DFT results

- gaseous Pt(PF3)2: PBE0-D3(BJ) interatomic distance between the central platinum atom and the phosphorus atom of the ligand 2.187 Å, IAO net atomic charge on the central platinum atom -0.40 e, Q_Bader of the central Pt -0.32 e
- gaseous Pt(PF3)2⁻, doublet, anion of: bis(trifluorophosphine)platinum: ωB97X-D3(BJ) Pt–P distance (center to ligand) 2.146 Å, P–Pt–P angle 146 °